Calculated properties

| crystal | system | functional | remark | result |
|---|---|---|---|---|
| thermal atomic layer deposition of MoSi2 from MoF5 followed by Si3H8 on the Mo/Si-terminated (110) surface of tetragonal MoSi2 | doses: 10 Pa for 2 s then 100 Pa for 10 s, with 5 s purges | a mean-field microkinetic model on r2SCAN+rVV10//rev-vdW-DF2 (worse than guessing on published processes) | this model missed its lab check; growth from the precursor alone may be false; some by-products' volatility is assumed; self-limited growth; the amount may depend on the film's assumed reach | net Mo growth per cycle at 400 °C 4.3 atoms/nm²; net Si growth per cycle at 400 °C 8.6 atoms/nm² |
| thermal (plasma-free) ALD of Mo on Mo(111), Mo(CO)6 + CH3OH chemistry | doses: 10 Pa for 2 s then 100 Pa for 10 s, with 5 s purges | a mean-field microkinetic model on r2SCAN+rVV10//rev-vdW-DF2 (worse than guessing on published processes) | this model missed its lab check; the model has no sink for the precursor's carbon, so any that stays limits growth; saturation is unsure, as dense layers rebuild the surface; unlimited, CVD-like growth from an endless supply of gas, with solid C favoured; the precursor alone deposits more if its residues can form a compound | net Mo growth per cycle at 300 °C 1.3 atoms/nm² |